First-principles data

formula  space group  method  remark  highest-frequency Γ mode without LO–TO splitting [1/cm]
Na2CdSnSSe3  Cm  r2SCAN  without LO-TO splitting  325
BiCN2F  Cmcm  PBEsol  without LO-TO splitting  2007
Li2CdGeTe4  I-42m  PET-OMat-S (machine-learned potential)  without LO-TO splitting  325
HgCd3S3Te  P3m1  Stillinger-Weber (force field)  without LO-TO splitting  363